Q: What does r²SCAN+rVV10 give for the band of the symmetric N-C stretch of CH3 bonded to N (one mode per cell) at the reacting site before the step O-H* + O-SiMe2(NMe2)* → (O)2SiMe2* + HNMe2 (earlier: SiMe2(NMe2)2 binds at O-H and loses NMe2 as HNMe2) on amorphous InGaZnO4 with 6.9 OH per nm² (1.2 nm² cell) (remark: such values missed their lab check in r2SCAN+rVV10; one small patch, and a learned potential made the glass)?
A: The harm. freq. is 948 cm^-1 and the harmonic vibrational frequency upon H-to-D isotopic substitution is 827 cm^-1.

Q: What does PBEsol give for the band of the bend of OH bonded to Al and Hf (the higher in wavenumber of 2 such; one mode per cell) at the reacting site after the step O-H* + HfCl4 → O-HfCl3* + HCl on AlN(10-10), with one OH on each top Al and one H on each top N (0.9 nm² cell) (remark: the product may have lower forms)?
A: The harm. freq. is 1082 cm^-1.

Q: What does rev-vdW-DF2 give for the band of the O-H stretch of hydrogen-bonded OH bonded to two Al (the lower in wavenumber of 2 such; one mode per cell) at the reacting site before the step O-H* + HfCl4 → O-HfCl3* + HCl on a-Al$_{2}$O$_{3}$ terminated by OH at an areal density of 7.2 nm⁻² (1.1 nm² cell) (remark: such values missed their lab check in r2SCAN+rVV10; one small patch, and a learned potential made the glass; other bonds also changed, which the equation doesn't show)?
A: The harm. freq. is 3226 cm^-1.

Q: What does PBEsol give for the band of the umbrella of CH3 bonded to Si (3 modes per cell) at the reacting site before the step O-SiMe3* + SiCl4 → O-SiCl3* + SiMe3Cl (earlier: SiMe3(NMe2) binds at O-H and loses NMe2 as HNMe2) on α-cristobalite SiO2(101) with 4.9 single silanols per nm² (1.6 nm² cell) (remark: such values missed their lab check in r2SCAN+rVV10)?
A: The intensity-weighted average harmonic wavenumber is 1216 cm^-1.

Task: estimate the RPBE at r²SCAN's lattice result for a Hf-for-La substitution paired with a native O interstitial (Hf$_\text{La}$–O$_\text{i}$) in hexagonal lanthana [P$\bar{3}$m1, No. 164] (charge -1, C3 but nearly C3v symmetry, local vibrational mode: the highest of 4, an asymmetric Hf-O-O stretch) (remark: its lab check passed, but had no case like this; the structure may be metastable in r2SCAN).
Answer: harm. freq. 729 cm^-1

Q: What does HSE06 give for B at a substitutional site paired with S at a substitutional site (B$_\text{Ge}$–S$_\text{Ge}$) in diamond-cubic germanium (at the measured lattice, charge +1, C3v symmetry, local vibrational mode: the 2nd highest of 2)?
A: The ω$_{harm}$ (64-site cell, 1 k-point) is 333 cm^-1.

Task: estimate the HSE06 at r²SCAN's lattice result for a P-for-N substitution paired with F at an interstitial site (P$_\text{N}$–F$_\text{i}$) in wurtzite gallium(III) nitride (charge +1, Cs symmetry, local vibrational mode: the 3rd highest of 4, an asymmetric Ga-P-Ga stretch, in a phonon gap) (remark: its lab check passed, but had no case like this).
Answer: harm. freq. 472 cm^-1

Task: estimate the r2SCAN result for interstitial H next to interstitial H in zinc-blende CdTe [F-43m] (charge 0, D2d symmetry, local vibrational mode: the 4th highest of 5, a hindered rotation of H2, far from harmonic, degenerate).
Answer: harm. freq. 180 cm^-1

Task: estimate the PBEsol at r²SCAN's lattice result for B on Mg's site next to Li on Mg's site in MgO [Fm-3m] (charge 0, Cs symmetry, local vibrational mode: the 2nd highest of 4) (remark: its lab check passed, but had no case like this).
Answer: harm. freq. 1083 cm^-1

Q: What does HSE06 at r²SCAN's lattice give for a Ga-for-Sn substitution paired with H at an interstitial site (Ga$_\text{Sn}$–H$_\text{i}$) in rutile stannic oxide [P4$_{2}$/mnm, No. 136] (charge 0, Cs symmetry, local vibrational mode: the 2nd highest of 4, a bend or wag of H across its bond to O)?
A: The harm. freq. is 1057 cm^-1.

Task: estimate the r²SCAN+rVV10 result for the band of the bend of CH bonded to two C and N (the higher in wavenumber of 2 such; 2 modes per cell) at the reacting site after the step SiH3(NiPr2) → SiH3* + NiPr2* on adsorbate-free Ru(0001) (1.0 nm² cell) (remark: such values missed their lab check in r2SCAN+rVV10; the product may have lower forms).
Answer: intensity-weighted average harmonic wavenumber 1338 cm^-1

Q: What does r²SCAN+rVV10 give for the band of the Hf-N stretch of N bonded to two C and Hf (mixed with the rock of CH3 bonded to N; 2 modes per cell) at the reacting site after the step Hf(NMe2)4 → Hf(NMe2)3* + NMe2* on adsorbate-free Al(111) (1.1 nm² cell) (remark: such values missed their lab check in r2SCAN+rVV10; the product may have lower forms)?
A: The intensity-weighted average harmonic wavenumber is 532 cm^-1 and the harmonic vibrational frequency upon H-to-D isotopic substitution is 467 cm^-1.

Q: What does r²SCAN+rVV10 give for the band of the symmetric C-H stretch of CH2 bonded to two C (mixed with the symmetric C-H stretch of CH3 bonded to C; one mode per cell) at the reacting site after the step O-H* + Si(nPr)Cl3 → O-Si(nPr)Cl2* + HCl on hydroxylated ($\bar{1}$11) surface of monoclinic HfO$_{2}$ with 2.3 terminal OH/nm² and 2.3 bridging OH/nm² (1.3 nm² cell) (remark: such values missed their lab check in r2SCAN+rVV10; the product may have lower forms)?
A: The harm. freq. is 3012 cm^-1, the anharmonic wavenumber ν̃_anh (Morse approximation) is 2882 cm^-1 and the harmonic vibrational frequency upon H-to-D isotopic substitution is 2190 cm^-1.

Task: estimate the r2SCAN result for a B-for-Ge substitution paired with O at an interstitial site (B$_\text{Ge}$–O$_\text{i}$) in zinc-blende SiGe (an ordered alloy, charge -1, Cs symmetry, local vibrational mode: the 10th highest of 11, in a phonon gap) (remark: its lab check passed, but had no case like this).
Answer: harm. freq. 289 cm^-1, harmonic LVM frequency with the defect's ¹⁶O replaced by ¹⁸O 288 cm^-1, harmonic wavenumber ν̃ after ¹¹B → ¹⁰B isotope substitution of the defect boron atom 290 cm^-1 and harmonic frequency with one ²⁸Si atom 2.11 Å from the defect's B replaced by ³⁰Si 286 cm^-1

Q: What does HSE06 at r²SCAN's lattice give for interstitial C in zinc-blende GaAs [F-43m] (charge +1, C2v symmetry, local vibrational mode: the 2nd highest of 2)?
A: The ω$_{harm}$ (64-site cell, 1 k-point) is 776 cm^-1.

Q: What does r²SCAN+rVV10 give for a gain peak (mostly the N-H stretch of hydrogen-bonded NH bonded to two Si) in the infrared difference spectrum (after less before, reacting groups only, field normal to the surface, 20 cm-1 line width) of the step O-H* + HfCl4 → O-HfCl3* + HCl on β-Si3N4(0001) with 6.0 OH and 6.0 NH per nm² (1.5 nm² cell) (remark: such values missed their lab check in r2SCAN+rVV10; the product may have lower forms)?
A: The harm. freq. is 3492 cm^-1.

Task: estimate the HSE06 at r²SCAN's lattice result for an O-for-P substitution paired with a Si-for-Ga substitution (O$_\text{P}$–Si$_\text{Ga}$) in cubic gallium(III) phosphide (charge 0, Cs symmetry, local vibrational mode: the highest of 6, shared by the defect's Si and O).
Answer: ω$_{harm}$ (64-site cell, 1 k-point) 900 cm^-1

Task: estimate the r2SCAN result for a B-site vacancy paired with H at an interstitial site (V$_\text{B}$–H$_\text{i}$) in cubic boron arsenide [F$\bar{4}$3m, No. 216] (charge 0, C3v symmetry, local vibrational mode: the 2nd highest of 2, a bend or wag of H across its bond to As, 2-fold degenerate, in a phonon gap) (remark: its lab check passed, but had no case like this).
Answer: harm. freq. 517 cm^-1, ω$_{harm}$ (64-site cell, 1 k-point) 498 cm^-1 and harmonic frequency with the defect's H replaced by D 390 cm^-1

Q: What does PBEsol at r²SCAN's lattice give for a C-for-O substitution paired with a Si-for-Ga substitution (C$_\text{O}$–Si$_\text{Ga}$) in monoclinic gallium(III) oxide (charge 0, at a 3-fold site of O and a 4-fold site of Ga, C1 symmetry, local vibrational mode: the 3rd highest of 4) (remark: its lab check passed, but had no case like this; may lie within the host's longitudinal optical band)?
A: The harm. freq. is 818 cm^-1.

Q: What does r²SCAN+rVV10 give for the band of the O-H stretch of hydrogen-bonded OH bonded to two Zr (4 modes per cell) on hydroxylated m-ZrO$_{2}$(001) (7.5 μ-OH per nm²) (1.1 nm² cell) (remark: such values missed their lab check in r2SCAN+rVV10)?
A: The intensity-weighted average harmonic wavenumber is 3537 cm^-1 and the harmonic vibrational frequency upon H-to-D isotopic substitution is 2574 cm^-1.

Task: estimate the r²SCAN+rVV10 result for the band of the rock of CH3 bonded to Pt (mixed with the bend of CH bonded to two C and Pt; 6 modes per cell) at the reacting site after the step Pt(MeCp)Me3 → C9H15Pt* + H* (Pt(MeCp)Me3 dissociates at a C-H bond of the ring's methyl) on Ir(111) surface with a (2×2) overlayer of O in fcc hollows at 0.25 ML coverage (1.0 nm² cell) (remark: such values missed their lab check in r2SCAN+rVV10; the product may have lower forms).
Answer: intensity-weighted average harmonic wavenumber 871 cm^-1 and harmonic vibrational frequency upon H-to-D isotopic substitution 653 cm^-1

Task: estimate the HSE06 at r²SCAN's lattice result for a Sr-site vacancy paired with H at an interstitial site (V$_\text{Sr}$–H$_\text{i}$) in tetragonal STO [I4/mcm, No. 140] (charge -1, Cs symmetry, local vibrational mode: the highest of 2, mainly a stretch of O-H) (remark: the perfect host has unstable modes in r2SCAN).
Answer: harm. freq. 3791 cm^-1

Q: What does rev-vdW-DF2 give for the band of the symmetric C-H stretch of CH3 bonded to Si (3 modes per cell) at the reacting site after the step SiMe3(NMe2) → SiMe3* + NMe2* on W(110)-(2×1)-O surface, 0.5 ML O in threefold hollows (1.1 nm² cell) (remark: such values missed their lab check in r2SCAN+rVV10; the product may have lower forms)?
A: The intensity-weighted average harmonic wavenumber is 2934 cm^-1.

Q: What does PBEsol at r²SCAN's lattice give for a Sn-for-In substitution paired with H at an interstitial site (Sn$_\text{In}$–H$_\text{i}$) in CuAu-I ordered GaInAs$_{2}$ [P$\bar{4}$m2, No. 115] (In and Ga in alternate (001) planes (the real alloy is mostly random), charge 0, Cs symmetry, local vibrational mode: the 2nd highest of 3, a bend or wag of H across its bond to Sn)?
A: The ω$_{harm}$ (64-site cell, 1 k-point) is 699 cm^-1.